First-principles data

| Crystal | Symmetry | Case | Theory | E_surf [J/m2] |
|---|---|---|---|---|
| (131) beta-FeP4 surface | - | no spin | DFT-r2SCAN | 1.1 |
| (10-2) monoclinic RhTe3 surface | No. 14 | - | r2SCAN+rVV10 | 0.6 |